ωB97X-D3(BJ) run on SnH₃(CH₃) + H₂ → SnH₄ + CH₄ protolysis transition state in the gas phase, singlet PES finished: distance between the Sn and C atoms of the bond being broken = 2.43 Å, MBO(Sn–C) for the breaking bond = 0.48, breaking-bond distance r(H–H) = 1.14 Å, Mayer bond order of the scissile H–H bond = 0.38, length of the forming Sn–H bond = 2.07 Å, MBO(Sn···H) for the bond being formed = 0.39